## β-Si3N4(10-10) with surface group densities of 4.5 nm⁻² for NH2 and 4.5 nm⁻² for NH, etch step (*N)2SiF2 + HF(g) → (*N)SiF3 + *NH (HF breaking the Si-N back bond; once the site has reacted with 1 HF), 1.32 nm² cell
r²SCAN+rVV10 results
Si-F distance at the transition state (a bond that the reaction forms): 2.17 Å
N-H distance at the transition state (a bond that the reaction forms): 1.15 Å
scissile F–H bond length in the transition structure: 1.30 Å
scissile Si–N bond length in the transition structure: 1.88 Å
lower-bound value of the transition structure's imaginary frequency: 382 cm⁻¹